DFT results

Crystal; Space group; System; Method; Remark; Surface energy referenced to the bulk and molecular H2 [J/m^2]
SnSi2Ge3; Imm2; (010) slab, H-capped slab of thickness 18.2 Å; DFT-r2SCAN; -; 0.242
2H-carborundum; -; (10-10) slab, H-capped slab of thickness 13.4 Å; DFT-PBE; -; -0.041
4H-germanium; -; (10-10) slab, H-capped slab of thickness 3.5 Å; PET-MAD-S 1.6+D3(BJ) (machine-learned potential); -; 0.442
zinc-blende Si0.5Ge0.5; F-43m; (110) slab, H-capped slab of thickness 15.7 Å; LAK; doubtful: it includes the strain energy of another functional's geometry; 0.161